DFT results

DFT-PBEsol predicts that the (110) surface of NbAs (I41md) has a specific surface energy of 2.18 J m-2.